Simulation summary

Within r²SCAN, the FeZrSbO6(10-11) surface (#149) (remark: may be polar) is found to have a surface energy of 1.3 J/m2.
the Ti3W2O12(001) surface (#60) was studied in r²SCAN, where its surface energy equals 0.6 J/m2.
the HgGeSe(100) surface (#11) was studied in r²SCAN+rVV10, where its surface energy equals 0.4 J/m2.
Within r²SCAN+rVV10, Th3In (#221) is found to have a net magnetic moment of 0.0 μB/atom.
Within Boltzmann equation in PET-MAD, on a structure that the potential relaxed and DFT didn't, lithium niobite (#194) (temperature: 300) is found to have a mean lattice thermal conductivity at 300 K by the Boltzmann equation in a learned potential of 13.45 W/(m K), a lattice thermal conductivity in its best direction at 300 K by the Boltzmann equation in a learned potential of 17.64 W/(m K), a lattice thermal conductivity in its worst direction at 300 K by the Boltzmann equation in a learned potential of 5.07 W/(m K), a ratio of the best direction's lattice thermal conductivity to the worst's at 300 K by the Boltzmann equation in a learned potential of 3.48, a mean lattice thermal conductivity with one isotope of each element at 300 K by the Boltzmann equation in a learned potential of 13.53 W/(m K) and a mean width of the phonons, as a share of their frequency, at 300 K by the Boltzmann equation in a learned potential of 2.34 %.
Sr4In2O7 (P21/c) was studied in MPB, on r²SCAN with the gap of HSE06, where its shortest wavelength at which a waveguide's dispersion is anomalous equals 764 nm.
Within Boltzmann equation in r²SCAN+rVV10, Cu4TiTe4 (#215) (temperature: 300) is found to have a mean lattice thermal conductivity at 300 K by the Boltzmann equation in r2SCAN of 5.24 W/(m K), a lattice thermal conductivity in its worst direction at 300 K by the Boltzmann equation in r2SCAN of 5.24 W/(m K), a ratio of the best direction's lattice thermal conductivity to the worst's at 300 K by the Boltzmann equation in r2SCAN of 1.00, a mean width of the phonons, as a share of their frequency, in r2SCAN with dispersion forces at 300 K of 1.5 % and a share of the lattice thermal conductivity that is tunnelling between modes at 300 K by the Boltzmann equation in r2SCAN of 1.81 %.
The (001) surface of GdTiO3 (Pnma) was studied in r²SCAN+rVV10, where its surface energy equals 1.6 J/m2.